{"formula": "Ag2HgGeS4", "sg": "I-42m", "case": "elements: Ag and Hg", "xc": "DFT-HSE06", "energy cost of the most favourable interchange of one silver atom and one mercury atom [eV]": 0.20}